- W (110), bare, reaction AlMe2(OiPr) → AlC4H10O* + CH3* (AlMe2(OiPr) = isopropoxodimethylaluminium) at a full inhibitor layer of butanethiol (bound by BuSH → C4H9S* + ½ H2; 6.1 per nm²), less one molecule per cell,, 1.48 nm² cell, gas at 10 Pa: transition-state theory on optB88-vdW//r²SCAN+rVV10 (remark: not checked against measurements; from a constrained structure, not a true saddle; the inhibitors move aside, over an unknown barrier; the reference layer relaxed to a lower form; the top may be a constrained point on the way into the layer; with estimated vibrations) log10 of the forward rate constant from the adsorbed state (s⁻¹) at 250 °C -0.4
- clean TiN(100), reaction Mo(CO)6 → Mo(CO)5* + CO* at a full inhibitor layer of octylphosphonic acid (bound by OctPO3H2 → PC8H18O3* + ½ H2; 5.0 per nm²), 1.78 nm² cell, gas at 10 Pa: transition-state theory on rev-vdW-DF2//r²SCAN+rVV10 (remark: not checked against measurements; a surface atom is drawn up, over an unknown barrier; from a constrained structure, not a true saddle; its electronic state is in doubt; with estimated vibrations) log10 of the forward rate constant from the adsorbed state (s⁻¹) at 250 °C -48.1
- wurtzite CoO(0001) with 5.7 bridging OH per nm² (a model of cobalt's native oxide), reaction O-H* + Hf(NMe2)4 → O-Hf(NMe2)3* + HNMe2 (Hf(NMe2)4 = tetrakis(dimethylamido)hafnium) at a full inhibitor layer of 3-hexyne (bound by hexyne + H* → C6H11*; 2.8 per nm²), 1.40 nm² cell, gas at 10 Pa: transition-state theory on optB88-vdW//r²SCAN+rVV10 (remark: not checked against measurements; from a constrained structure, not a true saddle; this method nearly closes the oxide's gap; with estimated vibrations) log10 of the forward rate constant from the adsorbed state (s⁻¹) at 250 °C -29.4
- Ru (0001), bare, reaction HfCpCl3 → Hf(C5H5)Cl2* + Cl* (HfCpCl3 = trichloro(cyclopentadienyl)hafnium) at a full inhibitor layer of bis(dimethylamino)dimethylsilane (bound by SiMe2(NMe2)2 → SiC6H17N2* + ½ H2; 1.9 per nm²), 1.57 nm² cell, gas at 10 Pa: transition-state theory on optB88-vdW//r²SCAN+rVV10 (remark: not checked against measurements; from a constrained structure, not a true saddle; the inhibitors move aside, over an unknown barrier; the top may be a constrained point on the way into the layer; with estimated vibrations) log10 of the forward rate constant from the adsorbed state (s⁻¹) at 250 °C -0.5
- OH-terminated amorphous HfO2 (6.7 OH nm⁻²), reaction O-H* + LaCp3 → O-La(C5H5)2* + CpH (LaCp3 = tris(cyclopentadienyl)lanthanum) at a full inhibitor layer of aniline (bound by aniline + OH* → C6H6N* + H2O; 4.2 per nm²), 1.19 nm² cell, gas at 10 Pa: transition-state theory on ωB97M-V//r²SCAN+rVV10 (remark: not checked against measurements; a surface atom is drawn up, over an unknown barrier; an unconfirmed saddle; one patch of a glass that a learned potential made; with estimated vibrations) log10 of the forward rate constant from the adsorbed state (s⁻¹) at 250 °C -18.5
- clean (010) surface of orthorhombic NiSi (Pnma, b < a and b < c), reaction [C6H5N]H* + Ru(EtCp)2 → [C6H5N]Ru(EtCp)* + EtCpH (Ru(EtCp)2 = bis(ethylcyclopentadienyl)ruthenium) at a full inhibitor layer of aniline (bound by aniline → C6H6N* + H*; 2.7 per nm²), 1.13 nm² cell, gas at 10 Pa: transition-state theory on rev-vdW-DF2//r²SCAN+rVV10 (remark: not checked against measurements; from a constrained structure, not a true saddle; other bonds change too; the slab has a lower form; with estimated vibrations) log10 of the forward rate constant from the adsorbed state (s⁻¹) at 250 °C -21.5
- Mo (110), bare, reaction MoO2Cl2 → MoOCl2* + O* at a full inhibitor layer of CF3C2H4SH (bound by CF3C2H4SH → C3H4SF3* + ½ H2; 5.9 per nm²), less one molecule per cell,, 1.54 nm² cell, gas at 10 Pa: transition-state theory on rev-vdW-DF2//r²SCAN+rVV10 (remark: not checked against measurements; from a constrained structure, not a true saddle; the inhibitors move aside, over an unknown barrier; the reference layer relaxed to a lower form; the top may be a constrained point on the way into the layer; with estimated vibrations) log10 of the forward rate constant from the adsorbed state (s⁻¹) at 400 °C 4.1
- Co (0001), bare, reaction [C4H9S]* + HfCl4 → Cl* + [C4H9S]HfCl3 at a full inhibitor layer of butanethiol (bound by BuSH → C4H9S* + ½ H2; 6.1 per nm²), less one molecule per cell,, 1.47 nm² cell, gas at 10 Pa: transition-state theory on rev-vdW-DF2//r²SCAN+rVV10 (remark: not checked against measurements; from a constrained structure, not a true saddle; the products lie above the transition state; the top may be a constrained point on the way into the layer; with estimated vibrations) log10 of the forward rate constant from the adsorbed state (s⁻¹) at 250 °C 4.9